HSE06-D3(BJ)//r2SCAN+rVV10 run on non-crystalline Si3N4 with 4.3 surface NH2 and 4.3 surface NH per square nanometer, reaction N-H* + Ru(tmm)(CO)3 → N-Ru(CO)3(tmm·H)* (Ru(tmm)(CO)3 = tricarbonyl(trimethylenemethane)ruthenium) at a full inhibitor layer of 2,2,6,6-tetramethyl-3,5-heptanedione (enol) (bound by Hthd + NH2* → C11H19O2* + NH3; 1.7 per nm²), 1.16 nm² cell (remark: not checked against measurements; from a constrained structure, not a true saddle; its edge-sharing tetrahedra may be unusually reactive; one patch of a glass that a learned potential made; the slab has a lower form) finished: E_TS relative to the separated reactants = 4.12 eV, ΔE‡ (from the adsorbed state) = 4.63 eV, inhibitor-induced shift in transition-state energy (inhibited minus uninhibited surface, each at its best site) = 3.77 eV
rev-vdW-DF2//r2SCAN+rVV10 run on model SiOCH: methylated a-SiO2, 2.8 Si-CH3 nm⁻², 1.4 OH nm⁻², reaction MeSO3H → O3SMe* + H* (by O-H scission, opening one of the surface's Si-O bonds; MeSO3H = methanesulfonic acid), 1.45 nm² cell (remark: r2SCAN+rVV10 missed its lab check on barriers; one patch of a glass that a learned potential made; the slab may have a lower form) finished: ΔE‡ (from the adsorbed state) = 1.48 eV, E_TS relative to the separated reactants = 0.56 eV
HSE06 on r2SCAN geometries run on amorphous In-Zn oxide (In:Zn = 2:1), O atom (bonded to 4 In at 2.13 to 2.24 Å), defect-free, quenched sample 2 (remark: such values missed their lab check; a learned potential made the glass) finished: electric quadrupole coupling constant C_Q of the O-17 nucleus = 2.20 MHz
LC-ωPBE-D3(BJ)/SMD//B3LYP-D4 run on the aqueous cleavage of the Si-N bond of Si(OH)3-NHSiH3 (a cluster model of silicon nitride) by H2F3⁻, 3 further explicit waters, etchant at 1 mol/L, associative path (remark: this method missed its lab check; ωB97M-V's Si-N barriers are far below those from measured etch rates) finished: free energy of activation ΔG_act (25 °C, max. rise from reactants or any prior minimum) = 58.0 kJ mol⁻¹, decadic logarithm of the Eyring–Polanyi rate per bond in s⁻¹ at 25 °C with etchant at 1 mol dm⁻³ = 2.6
optB88-vdW//rev-vdW-DF2 run on loss of one F atom from adsorbed PF3 to the Ir(111) surface, leaving PF2* and F* (remark: the same calculation in rev-vdW-DF2 missed its lab check) finished: transition-state energy relative to the adsorbed reactant = 1.38 eV, transition-state energy referenced to the vapour-phase reactant = -0.57 eV
ωB97M-V//r2SCAN+rVV10 run on surface-fluorinated monoclinic HfO2(-111) (F coverage: 18.3 atoms/nm²), reaction Hf(CH3COO)2* + 2 F* → Hf vacancy + HfF2(CH3COO)2(g) at a top Hf atom (originally bonded to already come out onto the surface, 6.3 Å from its site, and has 6 F), in a rebuilt form of the surface, 1.31 nm² cell (remark: not checked against measurements; crowded by its periodic images; the surface has many rebuilt forms, and lower ones may exist; the surface is metastable, as it has a lower form) finished: desorption energy of the volatile etch product = 3.88 eV
r2SCAN molecular dynamics run on bare amorphous InGaZnO4, recoil ejection of O from the surface, kick along the outward normal to the O atom, which has 1 O-In and 1 O-Ga bonds to the surface and is outermost, 1.16 nm² cell at 0 K (remark: not checked against measurements; a learned potential made the glass) finished: threshold energy for recoil ejection = 5.86 eV, recoil threshold in units of the frozen-atom removal energy = 1.05
r2SCAN-D4/SMD//B3LYP-D4 with 12 explicit outer waters run on aqueous complex formation ([Cu(H2O)6]^2+ + CHO2^- = [Cu(CHO2)(H2O)5]^+ + H2O), ligand, in any protonation state: formate (remark: the same calculation in ωB97M-V/SMD missed its lab check; the method's mean absolute error on like measurements is 1.9 log units) finished: log K for binding at 25 °C = 3.6
harmonic transition-state theory on RPBE//rev-vdW-DF2 run on dissociation of adsorbed PF into adsorbed F and P on Al/Co-terminated CoAl(110) (remark: the saddle is mainly another motion than the bond's breaking) finished: log10 of the forward rate coefficient in s⁻¹ at 200 °C = 10.7, log10 of the forward rate coefficient in s⁻¹ at 300 °C = 11.0, log10 of the forward rate coefficient in s⁻¹ at 400 °C = 11.2, log₁₀(k_−1/s⁻¹), reverse step, per site with θ = 1 for each reacting adsorbate, T = 300 °C = 8.2
G0W0 from r2SCAN + r2SCAN relaxation energies run on α-AlF3 (R-3c, No. 167), Ta dopant on an Al site (Ta_Al) (remark: spin-orbit coupling matters here, and is left out; less sure for a partly filled d or f shell; an unsure finite-size correction; the host's gap may be too narrow; not converged with the cell's size; not checked against measurements) finished: trap level E_t − E_v (+1/+2) = 6.33 eV
harmonic transition-state theory on r2SCAN+rVV10//rev-vdW-DF2 run on surface reaction between Zn(C2H5)2F* and RuF4* giving Ru(C2H5)F4* and Zn(C2H5)F* on ruthenium (0001) (remark: the same calculation in rev-vdW-DF2 missed its lab check on barriers; only an estimate, as no saddle converged) finished: log10 of the forward rate coefficient in s⁻¹ per surface site at 200 °C, for unit coverages of the reactants = 3.9, log10 of the forward rate coefficient in s⁻¹ per surface site at 300 °C, for unit coverages of the reactants = 5.4, log10 of the forward rate coefficient in s⁻¹ per surface site at 400 °C, for unit coverages of the reactants = 6.5, log₁₀(k_−1/s⁻¹), reverse step, per site with θ = 1 for each reacting adsorbate, T = 300 °C = 3.9
transition-state theory on r2SCAN+rVV10 run on otherwise bare Si(001)-(2×1), reaction H* + H* → H2(g) (recombinative desorption) at the two atoms of one dimer (Si-H and Ge-H), 2.36 nm² cell (remark: this method missed its lab check on barriers; a higher saddle may lie on the way; other bonds change too; the surface rearranged as it relaxed) finished: common logarithm of the reaction rate constant over the barrier (s⁻¹) at T = 400 °C = -1.2, common logarithm of the reaction rate constant over the barrier (s⁻¹) at T = 600 °C = 2.2, common logarithm of the reaction rate constant over the barrier (s⁻¹) at T = 800 °C = 4.3, common logarithm of the reaction rate constant over the barrier (s⁻¹) at T = 1000 °C = 5.8